{"formula": "compound NbRe (B2) with rhenium richness equal to 0.4", "xc": "VASP (PBEsol)", "average E_surf [J/m^2]": 2.84, "work function spread [meV]": 467, "average surface stress f [N/m]": 2.33}
{"formula": "compound TaW (B2) with tungsten richness equal to 0", "xc": "VASP (PBEsol)", "average E_surf [J/m^2]": 2.70, "work function spread [meV]": 297, "average surface stress f [N/m]": 1.73}
{"formula": "compound NbMo (B2) with molybdenum richness equal to 0.5", "xc": "Our DFT code (PBE, five facets)", "average E_surf [J/m^2]": 2.46, "work function spread [meV]": 387, "average surface stress f [N/m]": 1.67}
{"formula": "Co3V in the L1_2 structure at vanadium richness 0", "xc": "VASP (PBEsol)", "average E_surf [J/m^2]": 3.16, "work function spread [meV]": 422, "average surface stress f [N/m]": 1.47}
{"formula": "Co3Ta in the L1_2 structure at tantalum richness 1", "xc": "VASP (PBEsol)", "average E_surf [J/m^2]": 2.91, "work function spread [meV]": 468, "average surface stress f [N/m]": 2.28}
{"formula": "compound ZrC (B1) with carbon richness equal to 0.26", "xc": "VASP (PBEsol)", "average E_surf [J/m^2]": 1.92, "area fraction of the dominant facets [%]": 77.0, "average surface stress f [N/m]": 2.28}
{"formula": "Ru3Ta (L12) at Ta richness 0.8", "xc": "PBE", "average E_surf [J/m^2]": 2.44, "average surface stress f [N/m]": 2.11}
{"formula": "compound YAg (B2) with silver richness equal to 1", "xc": "PBE", "average E_surf [J/m^2]": 1.01}